Calculated properties

crystal	space group	system	functional	remark	result
trigonal PdCoFe	#156	-	RPBE	-	density of states within about 0.2 eV of the Fermi level 1.168 states/eV per atom; mean Fermi velocity 2.434 10⁵ m/s; spin polarisation near the Fermi level -74.25 %; largest spin moment on one atom 2.762 μB
monoclinic PdNiGeSi	#6	-	PBE	-	density of states within about 0.2 eV of the Fermi level 0.293 states/eV per atom
MoTaSeTe3	-	two-dimensional structure	rVV10	-	density of states within about 0.2 eV of the Fermi level 0.742 states/eV per atom
tetragonal HgZnSTe	#123	-	PBE	-	density of states within about 0.2 eV of the Fermi level 0.352 states/eV per atom; mean Fermi velocity 7.483 10⁵ m/s
monoclinic Bi2Sn6AuPd	#3	-	LAK	doubtful	density of states within about 0.2 eV of the Fermi level 0.337 states/eV per atom
Ta2VSi6	C222	-	SCAN	-	density of states within about 0.2 eV of the Fermi level 0.394 states/eV per atom
monoclinic Ti3HfSi4	#6	+2% biaxial strain in the (001) plane	LDA	-	density of states within about 0.2 eV of the Fermi level 0.318 states/eV per atom
tetragonal TaGe2 (tantalum digermanide)	#139	-	r2SCAN	-	density of states within about 0.2 eV of the Fermi level 0.261 states/eV per atom; mean Fermi velocity 8.418 10⁵ m/s